Task: estimate the DFT-PBEsol result for a neutral germanium vacancy defect (next to 6 Zr) in hexagonal ZrHfCGe [P-6m2, no. 187] (32-atom cell, from the pure elements) (remark: doubtful).
Answer: E_form 2.50 eV

Task: estimate the DFT-HSE06 result for a neutral francium vacancy defect in tetragonal PtFr2H4 [I4/mmm, no. 139] (28-atom cell, from the pure elements) (remark: doubtful: it includes the strain energy of another functional's geometry).
Answer: E_form 3.94 eV

Task: estimate the DFT (LDA) result for a neutral native lead interstitial in orthorhombic Sn2Pb3S4Se [Imm2, no. 44] (30-atom cell, from the pure elements) (remark: doubtful: it includes the strain energy of another functional's geometry).
Answer: E_form 1.02 eV

Q: What does SevenNet-0 (machine-learned potential) give for a neutral indium vacancy defect (site 3 of 8) in monoclinic In8Au5Sb2 [Cm, no. 8] (45-atom cell, from the pure elements)?
A: The E_form is 0.39 eV.